{"compound": "Cu2Ru", "space_group": "I4/mmm", "method": "r2SCAN", "density [g/cm³]": 10.28, "mean distance to the nearest neighbour [Å]": 2.535, "lattice constant a [Å]": 2.535, "lattice constant c [Å]": 11.47, "mean distance from the Cu site to its 12 nearest neighbours [Å]": 2.581}